DFT results

According to r2SCAN, CeAgAu in P-6m2, hexagonal has a sizes of spin moments (with spin-orbit coupling, Ce) of 1.11 μB and a net spin moment (with spin-orbit coupling) of 1.33 μB per formula unit.
According to r2SCAN, NiIrO4 in Cmmm has a sizes of spin moments (with spin-orbit coupling, Ni) of 1.45 μB and a sizes of spin moments (with spin-orbit coupling, Ir) of 0.18 μB.
At the r2SCAN level, Hf3Co8Cu in R3m, rhombohedral shows a sizes of spin moments (with spin-orbit coupling, Hf) of 0.28 μB and a net spin moment (with spin-orbit coupling) of 9.62 μB per formula unit.
According to r2SCAN, NiIr in I41/amd has a sizes of spin moments (with spin-orbit coupling, Ni) of 0.01 μB.
According to r2SCAN, Ni2Fe3Sn(PO4)6 in R3, rhombohedral has a sizes of spin moments (with spin-orbit coupling, Ni) of 1.70 μB and a net spin moment (with spin-orbit coupling) of 17.99 μB per formula unit.
According to r2SCAN+U, Bi12MnO20 in C2, monoclinic has a sizes of spin moments (with spin-orbit coupling, Mn) of 2.37 μB and a net spin moment (with spin-orbit coupling) of 2.99 μB per formula unit.
At the r2SCAN+rVV10 level, NpCl3F in C2/m, monoclinic shows a sizes of spin moments (with spin-orbit coupling, Np) of 2.28 μB and a net spin moment (with spin-orbit coupling) of 2.86 μB per formula unit.
At the r2SCAN level, UAl4 in Imma shows a sizes of spin moments (with spin-orbit coupling, U) of 2.20 μB.
According to r2SCAN+U+rVV10, BiMnCl6 in C2 has a sizes of spin moments (with spin-orbit coupling, Mn) of 3.76 μB and a net spin moment (with spin-orbit coupling) of 4.00 μB per formula unit.
At the r2SCAN+U+rVV10 level, Tl3Ni2F7 in Cmmm, orthorhombic shows a sizes of spin moments (with spin-orbit coupling, Ni) of 1.72 μB.
According to r2SCAN+rVV10, UHCl2 in P63/mmc has a sizes of spin moments (with spin-orbit coupling, U) of 2.16 μB.
At the r2SCAN+rVV10 level, LiUBr4 in C2/m, monoclinic shows a sizes of spin moments (with spin-orbit coupling, U) of 2.62 μB.